vacancy-ordered double perovskite Cs2TeI6
functional: optB86b-vdW
E_form: -0.9 eV per atom

hexagonal Mo2CrB6 in No. 191
functional: r²SCAN
crystallographic density D_x: 6.73 g/cm^3
formation energy with respect to competing phases: 97 meV/atom
atomization energy per atom: 6.09 eV per atom
density of states at the Fermi energy: 0.36 per eV per atom

PbTiO3 in R-3
functional: r2SCAN+rVV10
total magnetic moment per atom: 0.0 μB/atom

Mn2NiN in I4/mmm
functional: r2SCAN+rVV10
maximum local moment m_max: 2.80 μB
magnetization: 0.00 T
magnitude of the spin polarization at the Fermi level: 0.0 %
energy by which FM order is favored over the best competing order: -127 meV per magnetic atom